[r²SCAN+rVV10] orthorhombic InS (Pnnm): density = 5.15 g/cm³, energy above competing phases = -35 meV/atom, cohesive energy = 3.57 eV/atom [experimental value: density = 5.18 g/cm³]
[PBEsol] La₂SiBr₂ (P2₁/m, #11): magnetic moment = 0.0 μB/atom
[PBEsol, harmonic] InNd₂Ge₂ (P4/mbm, #127): top of the phonon spectrum by PBEsol = 221 cm⁻¹, most imaginary phonon (negative, or 0 if there is none) by PBEsol = 0 cm⁻¹, lowest optical phonon at Γ (negative if imaginary) by PBEsol = 67 cm⁻¹, mean frequency of Ge's vibrations by PBEsol = 145 cm⁻¹, root-mean-square displacement of Ge along one axis at 298 K by PBEsol = 0.092 Å, root-mean-square displacement of Ge along one axis at 0 K by PBEsol = 0.0431 Å
[r2SCAN] AlPdMgLi (R-3m, #166): volume = 15 Å³/atom
[r²SCAN, of the electrons alone, at long wavelengths] CsBr₂F (P4/mmm, #123): refractive index = 1.822, birefringence = 0.814
[r2SCAN] In₈IrYb₂ (P4/mmm, #123): formation energy = -0.5 eV/atom
[r2SCAN] PtMn₃H (P-4m2, #115): spin polarisation of the current, negative for the minority spin = 0.0 %, lowest plasma frequency of any direction = 2.88 eV, highest plasma frequency of any direction = 3.73 eV, resistivity times mean free path = 14.8 10⁻¹⁶ Ω m², resistivity times mean free path, along the best axis = 12.6 10⁻¹⁶ Ω m², resistivity times mean free path, along the worst axis = 22.8 10⁻¹⁶ Ω m²
[a learned potential, Reuss's bound at 300 K, on a structure that the potential relaxed and DFT didn't] Ni₄NdAs₃ (P4/mmm, #123): Reuss bulk modulus at 300 K by a learned potential = 126.7 GPa